[PBEsol ΔSCF on r2SCAN+rVV10 geometries] amorphous HfO2 with 6.7 OH per nm², surface Hf atom (bonded to 6 O, and to F of the adsorbate; 3.1 Å below the adsorbate-free surface's top heavy atom) beside reacted XeF2 (split into Xe (with no bond to the surface) and 2 × F (on Hf)), coverage 0.84 per nm² (remark: its lab check passed, but had no case like this; one small patch, and a learned potential made the glass; other products may be lower; less sure for a transition metal in a compound): XPS chemical shift of Hf 4f7/2 from the substrate component = 0.17 eV
[r2SCAN ΔSCF on r2SCAN+rVV10 geometries] α-cristobalite SiO2(101) with 2.4 OSiMe3 and 2.4 OH per nm², Hf atom (bonded to 4 Cl, and to O of the surface) of intact adsorbed HfCl4, coverage 0.61 per nm² (remark: not checked against measurements; one of several forms of this termination; less sure for a transition metal in a compound): hafnium 4f7/2 core-electron binding energy shift (ΔCEBE) from Hf bonded to 4 Cl in gaseous HfCl4 = -1.52 eV, ΔBE_initial(Hf 4f7/2) vs. Hf bonded to 4 Cl in HfCl4(g) = -0.58 eV, Hf 4f7/2 final-state shift (screening part only) vs. Hf bonded to 4 Cl in HfCl4(g) = -0.94 eV
[PBEsol ΔSCF on r2SCAN+rVV10 geometries] Si(100)-(2×1), with one OH and one H on each dimer, and every OH on the same side of the row, Hf atom (bonded to 4 Br, and to O of the surface) of intact adsorbed HfBr4, coverage 0.85 per nm² (remark: not checked against measurements; less sure, as electrons probably drifted into a level that the hole pulls down; less sure for a transition metal in a compound): hafnium 4f7/2 core-electron binding energy shift (ΔCEBE) from Hf bonded to 4 Br in gaseous HfBr4 = -2.07 eV
[r2SCAN ΔSCF on r2SCAN+rVV10 geometries] clean TiN(100) slab, Hf atom (bonded to 4 O, and to N of the surface) of intact adsorbed Hf(OMe)4, surface coverage 0.86 nm⁻² (remark: not checked against measurements; less sure for a transition metal in a compound): core-level Hf 4f7/2 binding-energy shift (relative to Hf bonded to 4 O in gaseous Hf(OMe)4, after adding the adsorbate-free surface's work function) = -2.84 eV, initial-state part of the Hf 4f7/2 shift (relative to Hf bonded to 4 O in gaseous Hf(OMe)4, after adding the adsorbate-free surface's work function) = 0.26 eV, final-state (screening) part of the Hf 4f7/2 shift (relative to Hf bonded to 4 O in gaseous Hf(OMe)4, after adding the adsorbate-free surface's work function) = -3.10 eV
[PBEsol ΔSCF on r2SCAN+rVV10 geometries] NH2- and NH-covered beta-phase Si3N4(0001) (6.0 and 6.0 per nm², respectively), Hf atom (in C7H14HfN3; bonded to 3 N and 5 C, and to N of the surface) of the adsorbed product of the step N-Hf(C5H5)(NMe2)2* + N2H4 → N-Hf(C5H5)(NMe2)(NHNH2)* + HNMe2 (earlier: HfCp(NMe2)3 binds at N-H and loses NMe2 as HNMe2), surface coverage 0.67 nm⁻² (remark: not checked against measurements; the product may have lower forms; less sure for a transition metal in a compound): Hf 4f7/2 BE shift vs. Hf bound to 3 N and 5 C in CpHf(NMe2)3 vapor = -0.81 eV
[HSE06 ΔSCF on r2SCAN+rVV10 geometries] amorphous Al2O3 with 7.2 OH per nm², Hf atom (bonded to 4 I, and to 3 O of the surface) of intact adsorbed HfI4, coverage 0.90 per nm² (remark: not checked against measurements; one small patch, and a learned potential made the glass; the surface is metastable, as it has a lower form; a bond of the surface opens; less sure for a transition metal in a compound): hafnium 4f7/2 core-electron binding energy shift (ΔCEBE) from Hf bonded to 4 I in gaseous HfI4 = -1.49 eV
[PBEsol ΔSCF on r2SCAN+rVV10 geometries] clean (-111)-oriented monoclinic ZrO2 surface, Hf atom (bonded to 3 N and 5 C, and to 2 O of the surface) of intact adsorbed HfCp(NMe2)3, surface coverage 0.75 nm⁻² (remark: not checked against measurements; less sure for a transition metal in a compound): Hf 4f7/2 BE shift vs. Hf bound to 3 N and 5 C in CpHf(NMe2)3 vapor = 0.63 eV
[r2SCAN ΔSCF on r2SCAN+rVV10 geometries] bare (110)-oriented molybdenum surface, Hf atom (in C10H9ClHf; bonded to 10 C and Cl, and to 3 Mo of the surface) of reacted HfCp2Cl2 (split into C10H9ClHf (on Mo), H (on Mo) and Cl (on Mo)), surface coverage 0.89 nm⁻² (remark: not checked against measurements; other products may be lower; less sure for a transition metal in a compound): core-level Hf 4f7/2 binding-energy shift (relative to Hf bonded to 2 Cl and 10 C in gaseous HfCp2Cl2, after adding the adsorbate-free surface's work function) = -2.08 eV, initial-state part of the Hf 4f7/2 shift (relative to Hf bonded to 2 Cl and 10 C in gaseous HfCp2Cl2, after adding the adsorbate-free surface's work function) = 0.52 eV, final-state (screening) part of the Hf 4f7/2 shift (relative to Hf bonded to 2 Cl and 10 C in gaseous HfCp2Cl2, after adding the adsorbate-free surface's work function) = -2.60 eV